1. D023 HfAl3 [I4/mmm], (100) surface, 9.8 Å film: r2SCAN density of states within about 0.2 eV of the Fermi level 0.338 states/eV per atom
2. ScGe2SbSe5 [P3m1]: HSE06 calculated smallest direct gap 0.983 eV